{"formula": "one Mo atom adsorbed on the Pt(111) slab with an applied equibiaxial tensile strain of 1.5%", "xc": "RPBE", "remark": "the same calculation in r2SCAN+rVV10 missed its lab check on metal adatoms; the program warned about an electronic state", "energy of adsorption from the free atom (negative for stable adsorption) [eV]": -4.622}
{"formula": "a single Pb adatom on Cu(110)", "xc": "RPBE", "remark": "the same calculation in r2SCAN+rVV10 missed its lab check on metal adatoms", "energy of adsorption from the free atom (negative for stable adsorption) [eV]": -3.150}